Computed values

GGA-PBEsol gives tetragonal TiPd5Hg2 [P4/mmm] a shear modulus μ of 62 GPa and an elastic modulus (E) of 166 GPa.

r²SCAN predicts that rhombohedral Ni5O4(O2) [R-3m] has a formation energy of -1.02 eV/atom.